Simulation summary

* ordered Sc0.25Ga0.75N in Pm-3m, #221: r2SCAN meta-GGA average volume per atom 10.0 Å^3/atom
* InAu3 in Pmmn, #59: PBE+D3(BJ) calculated VBM–CBM gap 0.00 eV
* ordered Cd0.6Hg0.2Zn0.2Se in P1, #1, Se-site Bi (site 4 of 6), site fraction 1/20: r2SCAN meta-GGA (remark: doubtful) M_tot per cell 0.333 μB, max. atomic spin moment m_s 0.051 μB
* Co3Ni5Ge5Si3 in Pm: DFT (PBE) average distance between Ni and its 10 nearest neighbours 2.549 Å, average distance between Co and its 10 nearest neighbours 2.540 Å
* AlGa2As3 in Imm2, #44, (010) surface, 12.1-Å-thick slab: r2SCAN+D4 CBM depth below vacuum 4.12 eV
* WNbSi4 in C2/m, #12, (100) surface, 8.0-Å-thick slab: r2SCAN meta-GGA E_vac − E_F 4.35 eV
* Mg2PCl in R3m, Te substituting for Cl, 1 in 7: DFT (PBE) substitution energy E_sub 1.10 eV
* TiSnS4 in P-3m1, #164, Ti-site vanadium, site fraction 1/4: r2SCAN+rVV10 calculated E_LUMO − E_HOMO 0.000 eV
* ordered PdSi0.25Ge0.75 in Pm, #6: MACE-MPA-0 (machine-learned potential) isotropic aggregate V_S 2.238 km/s, elastic-constant Debye temperature T_D 296.7 K
* Mg3Sr3N4 in P2/m, #10, neutral Mg vacancy (10-fold site), 30 atoms per supercell, pure elements as reference: PET-OMat-S (machine-learned potential) E_f 3.26 eV
* ScAlO3 in R3c, (11-20) surface, 7.7 Å film: SevenNet-0 (machine-learned potential) surface energy σ 1.38 J/m²
* MoHfCN in P3m1, #156, (11-20) surface, 4.4-Å-thick slab: DFT (PBE) DOS within ~0.2 eV of E_F 0.729 states/eV per atom